First-principles data

When HfZr2Fe4Co5 in No. 1 is calculated with r²SCAN, the V/N is 13.7 Å³/atom.